Simulation summary

At the PBEsol level, monoclinic In$_{2}$AlAs$_{3}$ in Cm shows an average As-site bond length (first coordination sphere) of 2.981 Å. According to r2SCAN, IrPt2 in C2/m has an electronic DOS in a window of about ±0.4 eV centered on the Fermi energy of 1.402 states/eV per atom. According to HSE06, tetragonal In$_{5}$PSb$_{4}$ in I$\bar{4}$ has a calculated minimum direct energy gap of 0.412 eV. At the LDA level, hexagonal TaRuCo in P6$_{3}$/mmc (remark: without LO-TO splitting) shows a highest phonon wavenumber at q = 0 (without LO–TO splitting) of 279 cm^-1. According to optB88-vdW, rhombohedral CaS$_{2}$O$_{6}$ in R3 (remark: without LO-TO splitting) has a highest phonon wavenumber at q = 0 (without LO–TO splitting) of 1124 cm^-1. At the G0W0+BSE level, NaLiAl2O4 in R-3m (2 + 2 superlattice) shows a lowest direct exciton binding energy of 0.969 eV, an excitation energy of the lowest-lying bright excitonic state of 7.473 eV and a refractive index at 589 nm including excitonic effects of 1.697. According to PET-OMAD-S (machine-learned potential), NbAl7 in P2/m has a lowest zone-center optical phonon frequency (negative if imaginary) of 95.37 cm^-1. At the PBEsol level, HfTiBS in P-3m1 shows a bulk resistivity at room temperature of 29.1 micro-ohm cm. At the PBEsol+DMFT level, W2Ni in I4/mcm shows a maximum long-time d-shell magnetic moment in the paramagnetic phase of 0.106 Bohr magnetons, an instantaneous d-shell moment (maximum over sites) of 1.095 Bohr magnetons and a quasiparticle mass enhancement of 1.111. At the HSE06 level, cubic TiNiPtAl in F$\bar{4}$3m shows an electronic DOS in a window of about ±0.2 eV centered on the Fermi energy of 0.562 states/eV per atom and an average electron speed at the Fermi level of 4.086 10⁵ m/s. According to LDA, hexagonal WRh$_{3}$ in P6$_{3}$/mmc has an electronic DOS in a window of about ±0.4 eV centered on the Fermi energy of 0.690 states/eV per atom. According to PBEsol, BaBiO2I in Cmcm has a Γ-point frequency of the computational cell's topmost phonon branch of 512.6 cm^-1. At the r2SCAN level, hexagonal SrCuSn in P6$_{3}$/mmc (on the lattice of SrCuGe) (remark: without LO-TO splitting) shows a highest phonon wavenumber at q = 0 (without LO–TO splitting) of 278 cm^-1. At the r2SCAN level, K2RhO2F in P-3m1 (remark: without LO-TO splitting) shows a highest phonon wavenumber at q = 0 (without LO–TO splitting) of 516 cm^-1. According to HSE06, Ta3AuZn2 in P4/mmm has a calculated E$_{g}$ of 0.00 eV. According to HSE12s, monoclinic GaIn$_{3}$As$_{2}$PSb in Cm has an effective mass of electrons of 0.04 m0. At the HSE06 level, trigonal ZrHfS$_{3}$Te in P3m1 (-1% biaxial strain in the (0001) plane) shows an electronic DOS in a window of about ±0.2 eV centered on the Fermi energy of 0.189 states/eV per atom. According to LDA, cubic Pb$_{3}$SnO in Pm$\bar{3}$m has a volume per atom of 24.2 Å³ per atom. At the r²SCAN+D3(BJ) level, cubic Tl$_{4}$AsBi$_{3}$ in P$\bar{4}$3m shows an electronic DOS in a window of about ±0.2 eV centered on the Fermi energy of 0.204 states/eV per atom. According to PBEsol, tetragonal Cd$_{2}$GeSe$_{4}$ in I$\bar{4}$2m has a lowest zone-center optical phonon frequency (negative if imaginary) of 51.83 cm^-1. At the PET-OMAD-S (machine-learned potential) level, trigonal ScInAlN$_{3}$ in P3m1 (at 2 GPa) shows a volume per atom of 10.6 Å³ per atom. According to LAK, tetragonal Sr$_{4}$IrRu in P4/mmm has an electronic DOS in a window of about ±0.4 eV centered on the Fermi energy of 0.736 states/eV per atom. According to PBEsol, CaRhP in P-6m2 has a ρλ along the c-axis of 31.07 10⁻¹⁶ Ω m². According to revTPSS, tetragonal Ta$_{4}$NiCo in I422 has an electronic DOS in a window of about ±0.2 eV centered on the Fermi energy of 0.941 states/eV per atom. According to PBEsol, orthorhombic Al$_{4}$TiSnO$_{10}$ in Amm2 has a volume per atom of 10.6 Å³ per atom. According to HSE06, cubic tungsten(VI) oxide (WO$_{3}$) in Im$\bar{3}$ (remark: doubtful) has a calculated minimum direct energy gap of 1.744 eV. As measured, WO3 (P21/c) has a smallest direct gap of 3.5 eV (direct optical gap, photoelectrochemical). At the rVV10 level, rhombohedral In$_{4}$S$_{3}$SeTe$_{2}$ in R3m (on the lattice of Sb4S3SeTe2) shows an electronic DOS in a window of about ±0.2 eV centered on the Fermi energy of 0.206 states/eV per atom. According to r2SCAN, tetragonal La$_{4}$Au$_{3}$Zn in P4/mmm (at 8 GPa) has a lowest zone-center optical phonon frequency (negative if imaginary) of 34.75 cm^-1. At the WC level, hexagonal BaRu in P6$_{3}$/mmc shows an electronic DOS in a window of about ±0.2 eV centered on the Fermi energy of 1.609 states/eV per atom and an average electron speed at the Fermi level of 3.159 10⁵ m/s. At the r2SCAN level, Li3SbSe3S in Cm (remark: doubtful) shows a directional harmonic mean hole mass ⟨1/m$_{h}$*⟩⁻¹ of 0.747 m0. According to PET-OMAD-S (machine-learned potential), trigonal Zr$_{3}$TiV$_{2}$C$_{6}$ in P3m1 has a lowest zone-center optical phonon frequency (negative if imaginary) of 109.4 cm^-1. At the PBEsol level, orthorhombic RhGeO$_{4}$ in Cmmm (-1% uniaxial strain along [010]) shows an electronic DOS in a window of about ±0.2 eV centered on the Fermi energy of 0.469 states/eV per atom, an E$_{strain}$ of 1.605 meV per atom and a uniaxial normal stress (compression negative) of -5.463 GPa.